Simulation summary

YInS3 [P21/m]
functional: r2SCAN+rVV10
bulk-to-shear modulus ratio: 2.50
longitudinal sound velocity vL: 4.07 km/s
transverse acoustic velocity: 2.08 km/s
mean sound speed: 2.33 km/s
θ_Debye: 230 K
minimum lattice contribution to the thermal conductivity: 0.50 W/(m K)

SrSnS2 [P21/c]
functional: r2SCAN+rVV10 shifted to the HSE06 gap
real part of the refractive index at 589 nm with the electric field 16° off the a axis: 3.21
principal index of refraction at λ = 589 nm with vibration direction 10° from c: 3.40
refractive index at 589 nm for light polarized along b: 3.53

La2CuZn5 [Cmcm]
functional: r2SCAN
interband imaginary permittivity ε″ at 3 eV: 9.4
interband imaginary permittivity ε″ at 5 eV: 7.8

CoTi(SO4)3 [Cc]
functional: r2SCAN+U
total magnetic moment per atom: 0.00 Bohr magnetons per atom